DFT results

When HfZrSSe2Te in P1 is calculated with r2SCAN+rVV10 (remark: doubtful: it includes the strain energy of another functional's geometry), the ΔH_mix relative to Zr2SSe2Te (Pm) and Hf2SSe2Te (Pm) is 0.341 meV per atom.